First-principles data

1. NiCo2B (space group Pnma), +2.25% biaxial strain in the (001) plane, other dimensions held: PBEsol ⟨dNN⟩ 2.037 Å, smallest first-neighbour distance of nickel 2.031 Å, longest Ni bond length in the first coordination shell 2.060 Å
2. GaAl2ScO6 (space group #146), sheared by +2.25% between the [1-100] and [0001] axes: r2SCAN ⟨dNN⟩ 1.895 Å, smallest first-neighbour distance of aluminum 1.854 Å, longest Al bond length in the first coordination shell 1.999 Å
3. CdZn2S3 (space group P3m1), +3% uniaxial strain along [11-20], other dimensions held: PBE ⟨dNN⟩ 2.399 Å, smallest first-neighbour distance of cadmium 2.528 Å, longest Cd bond length in the first coordination shell 2.573 Å
4. CoFeBaAs2 (space group #119), biaxially strained by +2.4% in the (100) plane, cell otherwise fixed: PBE ⟨dNN⟩ 2.561 Å, smallest first-neighbour distance of arsenic 2.332 Å, longest As bond length in the first coordination shell 2.355 Å
5. inverse perovskite AlSc3N, lattice parameters set to Sc3InN values: LDA ⟨dNN⟩ 2.365 Å, average nearest-neighbor distance at the 12-coordinate Al site 3.089 Å
6. GaIn6PAs6 (space group #44), sheared by +3.6% between the [010] and [001] axes: PBE ⟨dNN⟩ 2.612 Å, smallest first-neighbour distance of arsenic 2.526 Å, longest As bond length in the first coordination shell 2.686 Å
7. ZrTi4N5 (space group Immm), +2% biaxial strain in the (001) plane, other dimensions held: r2SCAN ⟨dNN⟩ 2.153 Å, smallest first-neighbour distance of nitrogen 2.133 Å, longest N bond length in the first coordination shell 2.243 Å
8. GaAlBi2 (space group P-4m2), +3% shear strain between [100] and [001]: PBE ⟨dNN⟩ 2.778 Å, smallest first-neighbour distance of aluminum 2.776 Å, longest Al bond length in the first coordination shell 2.804 Å